Simulation summary

Compound	Space group	Method	Remark	E_f [eV atom⁻¹]
NbWVC3	Cm	HSE	doubtful: it includes the strain energy of another functional's geometry	-0.2
Ta4V4Al3Sn	P2/m	r²SCAN+D3(BJ)	-	-0.2
Ti₂PtCuAl₂	No. 187	HSE	-	-0.7
Sr2Al3Ge	Pmm2	HSE	-	-0.4
ZnBiCl	No. 63	LDA	-	-0.5
MnAlSn	No. 107	BEEF-vdW	-	0.1
Y4Sn2N	I4/mmm	r²SCAN+SOC	-	-1.2
WTiGe₂	No. 187	r²SCAN	-	-0.1
Rb₃ScCl₆	No. 148	LDA	doubtful: it includes the strain energy of another functional's geometry	-2.2
CoAl₅	No. 140	HSE	doubtful: it includes the strain energy of another functional's geometry	-0.2
CGe₃Si	No. 44	HSE	-	0.5
Mg2Hg3Zn3S8	P3m1	r²SCAN	-	-0.8